First-principles data

1. Pt5Au (Cmmm): r²SCAN theoretical density 20.70 g/cm3, average nearest-neighbor distance 2.784 Å, cell length a 4.000 Å, lattice parameter b 11.90 Å, lattice parameter c 3.952 Å, average distance from the Pt site to its 12 nearest neighbors 2.808 Å
2. CO2-III (Cmce, no. 64): HSE06+D3 calculated electronic band gap 8.33 eV
3. LiSr2AgP2 (P-6m2): SOGGA11 Debye temperature derived from elastic moduli 328.1 K
4. tetragonal In5 Lu1 Rh1 (P4/mmm, no. 123): PBEsol volume per atom 21.9 Å^3/atom